First-principles data

* Sc4CP2 (Pbam): DFT-PBEsol density 3.46 g/cm³, energy above competing phases 10 meV/atom, states at Fermi level 0.79 per eV per atom
* BaIrIn4 (Pmma): DFT-r2SCAN density 8.51 g/cm³, energy above competing phases 2 meV/atom, cohesive energy 3.61 eV/atom, states at Fermi level 0.29 per eV per atom
* Pr3ZrSb5 (P63/mcm): DFT-r2SCAN density 7.34 g/cm³, energy above competing phases 45 meV/atom, states at Fermi level 0.39 per eV per atom
* rutile cobalt difluoride: r2SCAN+U density 4.59 g/cm³, energy above competing phases -343 meV/atom; vs measured: density 4.46 g/cm³ (298 K)
* BiPtSe (P213): r2SCAN+rVV10 density 11.80 g/cm³, energy above competing phases -32 meV/atom, cohesive energy 4.15 eV/atom, states at Fermi level 0.46 per eV per atom
* Hf9W4S (P63/mmc): DFT-r2SCAN density 14.13 g/cm³, energy above competing phases 14 meV/atom, cohesive energy 6.88 eV/atom, states at Fermi level 0.74 per eV per atom
* orthorhombic AlGa2N3 (Cmc21): DFT-r2SCAN density 5.21 g/cm³, energy above competing phases 1 meV/atom, cohesive energy 4.90 eV/atom
* NdCuSn (P63mc): DFT-r2SCAN density 7.78 g/cm³, energy above competing phases -48 meV/atom, states at Fermi level 0.14 per eV per atom